DFT results

V2STe2 (P-6m2) (no spin) was studied in PBEsol, where its lattice constant a equals 3.740 Å, its lattice constant c equals 8.696 Å, its density equals 6.135 g/cm³ and its mean distance to the nearest neighbour equals 2.485 Å.
Zr3Ti3C2N4 (Cm) (+2% uniaxial strain along [010]) was studied in r2SCAN, where its lattice constant a equals 16.30 Å, its lattice constant b equals 3.218 Å, its lattice constant c equals 5.454 Å, its density equals 6.125 g/cm³, its mean distance to the nearest neighbour equals 2.184 Å and its shortest distance from C to its first shell of neighbours equals 2.175 Å.
IrRu4 (P-3m1, #164) (uniaxial strain ε = -1.5% along [0001]) was studied in PBE, where its lattice constant a equals 2.738 Å, its lattice constant c equals 21.26 Å, its density equals 14.35 g/cm³, its mean distance to the nearest neighbour equals 2.636 Å, its shortest distance from Ir to its first shell of neighbours equals 2.663 Å and its longest distance from Ir to its first shell of neighbours equals 2.738 Å.
Within PBE, SnGe3Si8 (P3m1) (+1% uniaxial strain along [0001]) is found to have a lattice constant a of 3.972 Å, a lattice constant c of 19.74 Å, a density of 3.455 g/cm³, a mean distance to the nearest neighbour of 2.419 Å, a shortest distance from Sn to its first shell of neighbours of 2.524 Å and a longest distance from Sn to its first shell of neighbours of 2.629 Å.
Within PBEsol, a sheet of PbSnGeTe4 is found to have a lattice constant a of 4.189 Å, a mean distance to the nearest neighbour of 2.938 Å, a height between the outermost atoms of 11.07 Å, a shortest distance from Ge to its first shell of neighbours of 2.852 Å and a longest distance from Ge to its first shell of neighbours of 3.031 Å.
Within PBEsol, ordered SnS0.75Se0.25 (Cmmm, #65) (+2.25% equibiaxial strain in (001)) is found to have a lattice constant a of 8.374 Å, a lattice constant b of 11.85 Å, a lattice constant c of 4.031 Å, a density of 5.397 g/cm³, a mean distance to the nearest neighbour of 2.895 Å and a shortest distance from S to its first shell of neighbours of 2.862 Å.
A two-dimensional crystal of Bi5SbSeTe8 (uniaxial strain of +1.5% parallel to the shortest primitive vector) was studied in PBEsol, where its lattice constant a equals 4.362 Å, its lattice constant b equals 22.30 Å, its mean distance to the nearest neighbour equals 3.041 Å, its height between the outermost atoms equals 7.434 Å, its shortest distance from Sb to its first shell of neighbours equals 2.948 Å and its longest distance from Sb to its first shell of neighbours equals 3.153 Å.
Within LDA, MnVO4 (Cmmm) is found to have a lattice constant a of 6.244 Å, a lattice constant b of 6.291 Å, a lattice constant c of 2.768 Å, a density of 5.189 g/cm³ and a mean distance to the nearest neighbour of 1.866 Å.
Within PBEsol, ordered ZnSe0.5Te0.5 (P2, #3) (+1.2% equibiaxial strain in (100)) is found to have a lattice constant a of 7.036 Å, a lattice constant b of 4.156 Å, a lattice constant c of 9.387 Å, a density of 6.122 g/cm³, a mean distance to the nearest neighbour of 2.530 Å and a shortest distance from Te to its first shell of neighbours of 2.625 Å.
ordered W0.5Mo0.5S2 (P-6m2, #187) (-2.4% equibiaxial strain in (0001)) was studied in PBE+D3(BJ), where its lattice constant a equals 3.075 Å, its lattice constant c equals 12.20 Å, its density equals 6.781 g/cm³, its mean distance to the nearest neighbour equals 2.388 Å, its shortest distance from S to its first shell of neighbours equals 2.384 Å and its longest distance from S to its first shell of neighbours equals 2.393 Å.
A two-dimensional crystal of InBi2SbTe6 was studied in r2SCAN, where its lattice constant a equals 4.347 Å, its lattice constant b equals 7.538 Å, its mean distance to the nearest neighbour equals 3.005 Å and its height between the outermost atoms equals 7.424 Å.
Within PBEsol, ordered GaP0.25As0.5Sb0.25 (Pmm2, #25) is found to have a lattice constant a of 4.041 Å, a lattice constant b of 8.096 Å, a lattice constant c of 5.702 Å, a density of 5.177 g/cm³ and a mean distance to the nearest neighbour of 2.429 Å.
PrNi4Ge2 (P42/mnm) was studied in PBE, where its lattice constant a equals 7.436 Å and its lattice constant c equals 3.759 Å.
Co2CuO2S2 (Imma, #74) was studied in PBEsol, where its lattice constant a equals 5.868 Å, its lattice constant b equals 6.503 Å, its lattice constant c equals 8.450 Å, its density equals 5.717 g/cm³, its mean distance to the nearest neighbour equals 2.020 Å and its shortest distance from Cu to its first shell of neighbours equals 2.076 Å.
Within PBEsol, GeBiSbTe4 (I-4m2, #119) is found to have a lattice constant a of 6.078 Å, a lattice constant c of 11.92 Å, a density of 6.893 g/cm³ and a mean distance to the nearest neighbour of 2.990 Å.
Ru3PbO8 (C2/m, #12) (uniaxial strain ε = -1% along [001]) was studied in PBEsol, where its lattice constant a equals 9.091 Å, its lattice constant b equals 6.459 Å, its lattice constant c equals 4.616 Å, its density equals 7.825 g/cm³, its mean distance to the nearest neighbour equals 1.955 Å and its shortest distance from O to its first shell of neighbours equals 1.906 Å.
ordered PbZr0.5Ti0.5O3 (Pmm2, #25) was studied in PBE, where its lattice constant a equals 4.022 Å, its lattice constant b equals 7.965 Å, its lattice constant c equals 4.501 Å, its density equals 7.479 g/cm³ and its mean distance to the nearest neighbour equals 2.039 Å.
HfTa4C5 (Immm) (+1% uniaxial strain along [001]) was studied in r2SCAN, where its lattice constant a equals 3.168 Å, its lattice constant b equals 4.495 Å, its lattice constant c equals 16.05 Å, its density equals 13.99 g/cm³, its mean distance to the nearest neighbour equals 2.240 Å and its shortest distance from C to its first shell of neighbours equals 2.236 Å.
Within PBE, NbRuN2 (P3m1, #156) (at a pressure of 6 GPa) is found to have a lattice constant a of 3.254 Å, a lattice constant c of 5.354 Å, a density of 7.506 g/cm³ and a mean distance to the nearest neighbour of 1.975 Å.
Within PBE, ScCo4Si (P-6m2) (+2.4% biaxial strain in the (0001) plane) is found to have a lattice constant a of 5.005 Å, a lattice constant c of 3.710 Å, a density of 6.369 g/cm³, a mean distance to the nearest neighbour of 2.441 Å, a shortest distance from Co to its first shell of neighbours of 2.351 Å and a longest distance from Co to its first shell of neighbours of 2.503 Å.
AlIn2Cu3O6 (C2/m, #12) was studied in PBEsol, where its lattice constant a equals 11.58 Å, its lattice constant b equals 3.137 Å, its lattice constant c equals 9.399 Å, its density equals 6.048 g/cm³, its mean distance to the nearest neighbour equals 1.894 Å and its β of the conventional cell equals 119.1 °.
Within PBE, HgPt5P (P4/mmm, #123) (+2.4% equibiaxial strain in (001)) is found to have a lattice constant a of 4.065 Å, a lattice constant c of 7.058 Å, a density of 17.18 g/cm³, a mean distance to the nearest neighbour of 2.586 Å, a shortest distance from Pt to its first shell of neighbours of 2.470 Å and a longest distance from Pt to its first shell of neighbours of 2.941 Å.
Within PBEsol, a two-dimensional crystal of hafnium disulfide is found to have a lattice constant a of 3.591 Å, a mean distance to the nearest neighbour of 2.527 Å, a height between the outermost atoms of 2.889 Å, a shortest distance from Hf to its first shell of neighbours of 2.527 Å and a longest distance from Hf to its first shell of neighbours of 2.527 Å.
ZrTiO4 (Pc) (-2.4% biaxial strain in the (010) plane) was studied in LDA, where its lattice constant a equals 4.794 Å, its lattice constant b equals 5.052 Å, its lattice constant c equals 5.165 Å, its density equals 5.426 g/cm³, its mean distance to the nearest neighbour equals 1.889 Å and its shortest distance from Zr to its first shell of neighbours equals 2.037 Å. Experiment gives unstrained ZrTiO4 (orthorhombic, Pbcn) a density of 5.15 g/cm³ (theoretical density from unit cell).